{"formula": "Zn5I2O12", "sg": "Pn-3", "xc": "DFT (r2SCAN)", "magnetic moment per atom [μB per atom]": 0.00}
{"formula": "Cd2Sn7Te10", "sg": "No. 160", "xc": "DFT (r2SCAN)", "magnetic moment per atom [μB per atom]": 0.00}
{"formula": "YBiO4", "sg": "No. 125", "xc": "hybrid DFT (HSE06)", "magnetic moment per atom [μB per atom]": 0.00}
{"formula": "Si5O4Se6", "sg": "No. 84", "xc": "DFT (r2SCAN)", "magnetic moment per atom [μB per atom]": 0.00}
{"formula": "In4Nb7Mo5O24", "sg": "Cm", "xc": "DFT (r2SCAN)", "remark": "the magnetic order is undecided", "magnetic moment per atom [μB per atom]": 0.03}
{"formula": "Ta4P", "sg": "No. 97", "xc": "DFT (r2SCAN)", "magnetic moment per atom [μB per atom]": 0.00}
{"formula": "La16YIr15O48", "sg": "P-1", "xc": "r2SCANh", "magnetic moment per atom [μB per atom]": 0.00}
{"formula": "PbCeTh2O8", "sg": "No. 123", "xc": "DFT (r2SCAN)", "magnetic moment per atom [μB per atom]": 0.00}
{"formula": "CaMg(CO3)2", "sg": "No. 118", "xc": "DFT (r2SCAN)", "magnetic moment per atom [μB per atom]": 0.00}
{"formula": "Ni7Ga2O10", "sg": "No. 11", "xc": "r2SCAN+U", "magnetic moment per atom [μB per atom]": 0.05}
{"formula": "LiBiIn4Al4F30", "sg": "No. 2", "xc": "r2SCAN+rVV10", "magnetic moment per atom [μB per atom]": 0.00}
{"formula": "AlCr4Te4", "sg": "No. 87", "xc": "DFT (r2SCAN)", "magnetic moment per atom [μB per atom]": 0.00}
{"formula": "KScSeS", "sg": "No. 160", "xc": "HSE06+D3", "magnetic moment per atom [μB per atom]": 0.00}
{"formula": "Au4Hf3O8", "sg": "R-3m", "xc": "DFT (r2SCAN)", "magnetic moment per atom [μB per atom]": 0.00}
{"formula": "Ta6Ni9Pt2CuCd2", "sg": "No. 99", "xc": "DFT (r2SCAN)", "magnetic moment per atom [μB per atom]": 0.00}
{"formula": "CuZr8N8S5", "sg": "R3m", "xc": "DFT (r2SCAN)", "magnetic moment per atom [μB per atom]": 0.00}
{"formula": "Mn2BiTe", "sg": "No. 187", "xc": "DFT (r2SCAN)", "magnetic moment per atom [μB per atom]": 0.00}
{"formula": "FeTi2N3", "sg": "No. 11", "xc": "DFT (r2SCAN)", "magnetic moment per atom [μB per atom]": 0.00}
{"formula": "HfTi2Sn3B2O9N2", "sg": "P3", "xc": "DFT (r2SCAN)", "magnetic moment per atom [μB per atom]": 0.00}
{"formula": "CsTaW3Te2S6", "sg": "P63/mmc", "xc": "r2SCAN+rVV10", "magnetic moment per atom [μB per atom]": 0.00}
{"formula": "CuTcO4", "sg": "P3121", "xc": "r2SCAN+U", "magnetic moment per atom [μB per atom]": 0.00}
{"formula": "LaY2O3(OH)Se", "sg": "No. 166", "xc": "r2SCAN+rVV10", "magnetic moment per atom [μB per atom]": 0.00}
{"formula": "V2Mo3O12", "sg": "No. 14", "xc": "r2SCAN+rVV10", "magnetic moment per atom [μB per atom]": 0.00}
{"formula": "Co16Al15B", "sg": "Fm-3m", "xc": "DFT (r2SCAN)", "magnetic moment per atom [μB per atom]": 0.00}